DFT results

According to r2SCAN+rVV10, tetragonal KAg2SbS4 (I-42m) has an avg. Bader vol. (K) of 20.3 Å3, an avg. Bader vol. (Ag) of 22.7 Å3, an avg. Bader vol. (Sb) of 18.2 Å3 and an avg. Bader vol. (S) of 28.2 Å3.

At the r2SCAN+rVV10 level, triclinic C24H36N2NiO8 (P1) shows a cell volume per atom of 8.6 Å3/atom.

According to r2SCAN+rVV10, rhombohedral Sr2NiP (R3m) has an optical dielectric constant (real part, 633 nm) of -1.8 and a dielectric loss factor ε″ at 633 nm wavelength of 11.

According to r²SCAN, orthorhombic CuAuS (Cmcm) has a bulk elastic modulus of 69 GPa.

According to r²SCAN, hexagonal LaRu2Ga3 (P6/mmm) has a Drude plasma frequency of 3.25 eV, a root-mean-square Fermi velocity of 2.92 ×10⁵ m/s, a ρλ of 16.0 ×10⁻¹⁶ Ω m², a smallest principal plasma frequency of 2.36 eV, a Drude plasma energy (maximum over directions) of 4.53 eV and a resistivity scaling figure of merit ρλ for the best axis of 8.66 ×10⁻¹⁶ Ω m².

According to r²SCAN, tetragonal MoPt9Cu2 (P4/mmm) has a ħω_p (intraband, unscreened) of 4.22 eV, a minimum Drude plasma frequency over polarization directions of 3.23 eV, a quasi-static Q_LSPR (−ε1/ε2) at 633 nm of 0.60, a solar absorptivity of the opaque material of 28 %, a T_lum (film thickness 10 nm) of 14 % and a width of the energy range where the principal components of Re ε differ in sign of 0.00 eV.

At the r²SCAN level, monoclinic Ba2Fe2P2N (C2/m) shows a 2p orbital population per N atom (occupied states) of 4.4 and a centre of gravity of the occupied N 2p states with respect to the top of the valence band of -3.29 eV.

At the r2SCAN+rVV10 level, monoclinic LiBeGaCl4 (P2_1/m) shows a magnitude of the Be quadrupole coupling constant of 0.076 MHz, a highest zero-field quadrupole resonance frequency of the Be nuclei of 0.039 MHz, a principal component of the electric field gradient at the gallium site of -1.68 ×10²¹ V/m², a Ga quadrupolar asymmetry parameter ηQ of 0.20, a magnitude of the Ga quadrupole coupling constant of 6.95 MHz and a highest zero-field quadrupole resonance frequency of the Ga nuclei of 3.50 MHz.

At the r²SCAN level, tetragonal Pt5ZnP (P4/mmm) shows a formation energy of -0.47 eV atom⁻¹.

At the r²SCAN level, monoclinic Ba2SrBiO6 (P2_1/c) shows a Pugh's ductility index (B/G) of 2.51, a longitudinal speed of sound of 4.66 km s⁻¹, a transverse acoustic velocity of 2.38 km s⁻¹, an average elastic wave velocity vm of 2.66 km s⁻¹, a TD of 306 K and an amorphous limit of the lattice thermal conductivity of 0.78 W/mK.

At the r2SCAN+U shifted to the HSE06 gap level, KPb2MoF8 (P2/m) shows a n (λ = 589 nm, E at 34° to a) of 1.74, a 589 nm refractive index for polarization 40° off the c-axis of 1.77 and a n (E ∥ b, λ = 589 nm) of 1.78.

According to r²SCAN, BaAl2Si2O8 (C2/c) has a 2p orbital population per O atom (occupied states) of 5.2 and a centre of gravity of the occupied O 2p states with respect to the top of the valence band of -2.21 eV.